the reaction Ni(CH2CHCH2)(Cp)* → Ni(CH2CHCH2)* + (Cp)* on Si-terminated NiSi2(111) precovered with 7.8 Cl per nm² (1.15 nm² cell) was studied in r2SCAN+rVV10//rev-vdW-DF2 (remark: the same calculation in rev-vdW-DF2 missed its lab check on clean surfaces' barriers; the surface itself rearranges; the layer rearranges into a higher form than its reference, and a lower one may exist; DFT didn't follow the whole path), where its ETS − EIS, with the adsorbed reactant as initial state equals 2.77 eV and its ETS − E(gas-phase reactant) equals 2.04 eV.
An O atom (bonded to 3 Ga; 2.96 Å from the defect) at interstitial H (charge -1; as a hydroxyl; nearest metals Ga at 2.4 Å, In at 2.8 Å, Ga at 2.9 Å, Ga at 3.1 Å and Ga at 3.4 Å) in amorphous In-Ga oxide (In:Ga = 1:2) was studied in HSE06 on r2SCAN geometries (remark: such values missed their lab check; a learned potential made the glass; metals trap two of the electrons, and in HSE06 such forms are almost never as stable as charge +1), where its C_Q(¹⁷O) equals 6.16 MHz.
Within HISS, a bismuth-on-lanthanum substitution (Bi_La) in A-type lanthanum oxide (net spin 0 μB at charge 0 and 1 μB at charge -1, in a metastable form at charge 0) (remark: one charge is never the lowest (negative U); the host also self-traps holes; such values missed their lab check) is found to have a FWHM at 0 K of the luminescence from hole capture by a centre of charge -1 of 0.47 eV.
Within rev-vdW-DF2, an ordered monolayer of the sulfonic acid C12H26O3S (R-SO3H → RSO3* + H*, R = dodecyl, H* on a surface anion) on bare rutile GeO2(110) (2.8 molecules per nm², 1 per cell) (remark: sensitive to the slab's thickness) is found to have a no. of gauche bonds in tails of 0 per cell, an average number of bonds formed with the substrate of 2 per molecule and a mean bond length between adsorbate O and surface Ge of 2.03 Å.
Within RPBE, an O dangling bond (backed by three Hf) near the interface of amorphous HfO2 on monolayer MoS2 (1.8 Å into the amorphous HfO2 from interface 1, total charge 0, reaction: O-H → bare O + H on a nearby anion) (remark: one path at one site in one model; not checked against measurements) is found to have a forward barrier height of 0.77 eV, a reverse barrier of 1.17 eV and an energy change of the reaction (products minus reactants) of -0.40 eV.
Within r2SCAN on r2SCAN+rVV10 geometries, the adsorbed product of the step O-H* + Ti(NMe2)4 → O-Ti(NMe2)3* + HNMe2 on (010)-oriented β-Ga2O3 with a hydroxylated surface (terminal OH: 5.8 × 10¹⁴ cm⁻², bridging OH: 5.8 × 10¹⁴ cm⁻²) (coverage 0.73 per nm²) (remark: the product may have lower forms) is found to have a vacuum-level shift upon adsorption (vs. the adsorbate-free surface) of -0.52 eV.
Within PBEsol on HSE06 geometries, a beryllium-on-carbon substitution (Be_C) in 4H-silicon carbide (P63mc) (4H polytype, charge -1, spin 1/2, on the quasi-cubic site of C, about Cs symmetry, nucleus: Si with 4 C at 1.88 to 1.90 Å, 4.76 Å from the atom with the most spin, mean of 2 alike) (remark: rough, as it's sensitive to the k-mesh; the isotropic part lacks core polarization) is found to have a ²⁹Si isotropic hyperfine coupling constant of -4.34 MHz and an axial spin-dipolar term b of the ²⁹Si A-tensor (A∥ = a_iso + 2b) of -2.82 MHz.
Within HSE06, Mg on In's site next to P on In's site in zinc-blende InP (F-43m) (charge 0, spin 1/2, about C1 symmetry, nucleus: In with 4 P at 2.54 to 2.61 Å, 6.43 Å from the atom with the most spin) is found to have a Voronoi spin population of the atom of 0.017 electrons, a site-projected net spin of s character (PAW sphere) of 0.005 electrons, a l = 1 component of the spin population in the atom's PAW sphere of 0.007 electrons and an atomic d spin population ρd (PAW sphere) of 0.003 electrons.
Within ωB97M-V//ωB97X-D3(BJ), homolysis of the NbCl4(thf)–Cl bond in gas-phase NbCl5(thf) (thf: tetrahydrofuran) (remark: not checked against measurements) is found to have a dissociation energy at 0 K of 2.72 eV.
Within RPBE//rev-vdW-DF2, CH3/acac-covered CoSi2(111) (Si-terminated, 3.4 acac/nm²) (1.49 nm² cell, acac: acetylacetonate) (remark: the same calculation in rev-vdW-DF2 missed its lab check on clean surfaces; the surface itself rearranges; the layer rearranges into a higher form than its reference, and a lower one may exist; the layer has a lower arrangement that the search missed) is found to have an adsorption energy E_ads (negative = bound) of -1.81 eV.
A surface Si atom (bonded to 4 Ni and Si, and to Zr of the adsorbate; 0.2 Å above the adsorbate-free surface's top heavy atom) beside intact adsorbed ZrCp(NMe2)3 on NiSi(010) (clean surface, Pnma indexing, b = shortest axis) (coverage 0.44 per nm²) was studied in r2SCAN on r2SCAN+rVV10 geometries (remark: the thin slab distorts; the surface is metastable, as it has a lower form; partly dissociated, with a bond stretched by over 18%), where its atoms-in-molecules (AIM) charge on Si in the ground state equals -0.02 e and its final-state Bader charge of Si, including the core-hole charge equals -0.66 e.
Within rev-vdW-DF2, the band of the bend of OH bonded to Si (mixed with the Si-O stretch of OH bonded to Si; motion of the slab's own bonds; the lower in wavenumber of 2 such; 4 modes per cell) at the reacting site after the step O-MoOCl3* + H2O → O-MoOCl2(OH)* + HCl (earlier: MoOCl4 binds at O-H and loses Cl as HCl) on hydroxylated (101) face of α-cristobalite SiO2 with 4.9 OH nm⁻² present as single silanols (1.6 nm² cell) (remark: such values missed their lab check in r2SCAN+rVV10; the product may have lower forms) is found to have an intensity-weighted mean harmonic frequency of 958 cm^-1.
Within HISS, a Si vacancy near the interface in a HfO2/SiO2/Si0.75Ge0.25(001) stack, Si0.75Ge0.25 strained to Si (3.1 Å into the Si0.75Ge0.25 from interface 1, the upper (001) face of Si0.75Ge0.25 against SiO2) (remark: one site in one model; the defect moves or rebonds away from this site; the same calculation in HSE06 missed its lab check) is found to have a 0/-2 trap level above the Si0.75Ge0.25 valence band edge of 0.62 eV.
RuCp adsorbed on Al/Ru-terminated RuAl(110) was studied in r2SCAN+rVV10//rev-vdW-DF2 (remark: the same calculation in rev-vdW-DF2 missed its lab check; the slab's lower magnetic state isn't used), where its E_f [reference phases: Ru(s), CH4(g), H2(g)] equals 5.46 eV.
Within r2SCAN ΔSCF on r2SCAN+rVV10 geometries, a C atom (in CH5GaN; bonded to 3 H and Ga) of the adsorbed product of the step N-GaMe2* + NH3 → N-GaMe(NH2)* + CH4 (earlier: GaMe3 binds at N-H and loses Me as CH4) on GaN(10-10) surface with every topmost Ga capped by one NH2 and every topmost N by one H (coverage 1.01 per nm²) (remark: not checked against measurements; the product may have lower forms) is found to have a C 1s core-electron binding energy shift (ΔCEBE) from C attached to 3 H and one Ga in gaseous Me3Ga of -1.42 eV, a ground-state (initial-state) contribution to the C 1s CLS relative to C bonded to 3 H and Ga in gas-phase GaMe3 of -0.01 eV and a final-state (screening) contribution to the C 1s core-level shift relative to C bonded to 3 H and Ga in gaseous GaMe3 of -1.41 eV.
A free-standing 3.02 nm thick (0001) film of MoP (P-6m2) (19 atomic layers, both faces Mo-terminated, with 5.5 N atoms/nm² adsorbed in an ordered layer on the top face) was studied in RPBE on rescaled r2SCAN geometries (remark: this method missed its lab check on elements' work functions), where its average work function of the top and bottom surfaces equals 4.28 eV.
SiCl4 adsorbed on the N(CH3)2-precovered, Si-terminated C54-TiSi2(111) surface (3.7 N(CH3)2/nm²) (1.36 nm² cell) was studied in rev-vdW-DF2, where its net adsorbate charge (Bader partitioning of the electron density) equals -0.02 e, its work-function difference between the surface with and without the adsorbate equals 0.06 eV and its highest adsorbate normal-mode frequency (harmonic approximation) equals 592 cm^-1.
The band of the C-H stretch of CH bonded to two C and Ru (5 modes per cell) at the reacting site after the step O-H* + RuCp2 → O-Ru(C5H5)* + CpH on hydroxylated monoclinic HfO2(-111), with 2.3 terminal OH and 2.3 bridging OH per nm² (1.3 nm² cell) was studied in r2SCAN+rVV10 (remark: the product may have lower forms), where its average length of the bonds undergoing the stretching vibration equals 1.081 Å and its longitudinal interatomic force constant (Cartesian IFC) of the bond equals 33.8 eV/Å².
Within r²SCAN, an additional Ar atom in a-Ta4N5 (mean over cells) (remark: not checked against measurements; a cell of the glass isn't fully settled; the settled glass's own saddles weren't calculated, which makes the barrier unsure; a most stable site has a host atom moved to another place, and a lower one may have been missed; leaves out a cell with no converged saddle; a learned potential made the glass) is found to have a ZPE correction to ED of 0.00 eV.
Within LDA, Zn-Ti co-doped h-BN-like GaN (8.33% Zn, 8.33% Ti of cation sites), constrained to be planar (clamped to the wurtzite phase's (0001) plane at +2% biaxial strain, one quasi-random Ga40Zn4Ti4N48 cell) (remark: not checked against measurements) is found to have a relative energy with respect to the wurtzite film of 364.7 meV per formula unit.
Within RPBE, a single Cu adatom on Al(111) with Ta in a quarter of its top layer (remark: not checked against measurements; the adatom is metastable, as it's lower once it enters or rearranges the surface; the added element's arrangement is assumed) is found to have an adatom migration barrier for hopping in the most favourable direction of 0.272 eV.
a bilayer of WSSe (S-W-Se from the bottom) on WSSe (Se-W-S from the bottom) in AbA AbA stacking (at -4% biaxial strain, sites lettered from the bottom, anions in capitals) was studied in r2SCAN+rVV10 (remark: not checked against measurements), where its total energy relative to the AbA BcB configuration equals 62.66 meV per unit cell and its interlayer gap Δz between the interfacial atomic planes equals 3.706 Å.
Within PBEsol, the band of the Mo-Cl stretch of Cl bonded to Mo (the lower in wavenumber of 2 such; one mode per cell) at the reacting site after the step O-MoCl4* + H2O → O-MoCl3(OH)* + HCl (earlier: MoCl5 binds at O-H and loses Cl as HCl) on hydroxylated α-Al2O3(0001), with 15.3 bridging OH per nm² (1.4 nm² cell) (remark: the product may have lower forms) is found to have an average length of the bonds undergoing the stretching vibration of 2.327 Å.
a single Co adatom on Cu(111) with W in a quarter of its top layer was studied in PBEsol (remark: the adatom is metastable, as it's lower once it enters or rearranges the surface; functionals disagree on its spin; the added element's arrangement is assumed), where its energy change on exchange with a surface atom equals -1.160 eV.
Within r²SCAN, the C_Si defect near the polar-face SiO2/4H-SiC interface (1.4 Å into the 4H-SiC from interface 2, the C face, (000-1), of 4H-SiC against SiO2) (remark: one site in one model; a metastable level in HSE06; includes a wider rearrangement of the stack; the same calculation in HSE06 missed its lab check) is found to have a defect level (+2/+1) above EV of 4H-SiC of 0.66 eV.
Within HSE06 ΔSCF on r2SCAN+rVV10 geometries, an N atom (in C10H31N5Ta, which has no bond to the surface; bonded to H, 2 C and Ta; donating an H bond to O) of reacted Ta(NMe2)5 (turned into C10H31N5Ta (with H from the slab, with no bond to the surface)) on β-Si3N4(0001) surface with 6.0 OH and 6.0 NH groups per nm² (coverage 0.67 per nm²) (remark: not checked against measurements; the surface is metastable, as it has a lower form; other products may be lower) is found to have a core-level N 1s binding-energy shift relative to N bonded to 2 C and Ta in gaseous Ta(NMe2)5, a mean over 5 such atoms of 2.32 eV.
the aqueous cleavage of the Zr-O bond of ZrF3-OZr(OH)3 (a cluster model of ZrO2) by HCl (3 further explicit waters, etchant at 1 mol/L, its parts already together, a path on which the metal first binds the new group) was studied in ωB97M-V/C-PCM//B3LYP-D4 (remark: this method missed its lab check; includes the metal's uptake of water; the metal may hold too few waters; forms with a further bridge, which can be much lower, were left out), where its ΔG of the reactant complex vs. separated reactants (25 °C) equals -142.8 kJ/mol.
Within r²SCAN, interstitial Co in amorphous Ta2O5 (mean over cells' lowest sites) (remark: not checked against measurements; a learned potential made the glass; charge or spin leaves the guest in some cells; an electronic state is unsure) is found to have a (0/+1) thermodynamic transition level above the valence band edge of 3.52 eV.
A zinc-on-titanium substitution (Zn_Ti) in antiferrodistortive strontium titanate (net spin 0 μB at charge 0 and 1 μB at charge -1) was studied in DD-r2SCAN (remark: one charge is never the lowest (negative U); depends on the cell's size; may include a distortion of the host itself), where its acceptor ionization energy (-1/0) equals 1.18 eV and its (-1/0) thermodynamic transition level below the conduction band edge equals 2.57 eV.
interstitial In near the interface of amorphous SiO2 on amorphous InGaZnO4 (model 2) (0.6 Å into the amorphous SiO2 from interface 1, bonded to 6 O at charge +3, bonded to 6 O at charge +1) was studied in HSE06 (remark: one site in one model; this method missed its lab check), where its isotropic part of the 115In hyperfine tensor at the atom with the largest spin, charge state +2 equals 11343.2 MHz.
Within r2SCAN+rVV10, rock salt AlN with Ga on 16.7% of the cation sites and Y on 16.7% of the cation sites (stress-free, one quasi-random Al32Ga8Y8N48 cell) (remark: this method missed its lab check) is found to have an E − Ewz of 394.4 meV per formula unit.
Within PBE0-D3(BJ)//ωB97X-D3(BJ), the gas-phase dissociation VHEt3 → VEt3 + H (remark: not checked against measurements) is found to have a dissociation energy at 0 K of 2.06 eV.